Simulation summary

With r²SCAN+rVV10, we obtain for Ba3InSe4Br (I4/mcm) a density of 5.45 g/cm³, an energy above competing phases of -3 meV/atom and a cohesive energy of 4.39 eV/atom.

Calculations on Ni$_2$VTiSi$_2$ (P2$_1$/m) with r2SCAN meta-GGA yield a shear modulus of 108 GPa and a Young's modulus of 272 GPa.

With r2SCAN meta-GGA, we obtain for BiYLi$_2$I$_6$ (P2$_1$/m) an energy of formation of -1.23 eV per atom.

Calculations on TlBa2TaO6 (Fm-3m) with HSE06 hybrid DFT yield a calculated band gap of 3.96 eV.

Calculations on ZrY$_2$O$_5$ (C2/c) with r2SCAN meta-GGA yield a volume of 13.7 Å³ per atom.

Calculations on alpha-ScO$_2$H (Pnma) with DD-r²SCANH yield an excess of the least direct gap over the band gap by DD-r2SCANH of 0.06 eV.

With r²SCAN+rVV10, we obtain for SnCu$_2$Mn$_4$Ti (I4/mmm) a net moment of 1.57 μB per atom.

With DFT (PBE), we obtain for ReCs$_2$Br$_6$ (Fm$\bar{3}$m) a density of 4.54 g/cm³, an energy above competing phases of -60 meV/atom and a cohesive energy of 3.01 eV/atom.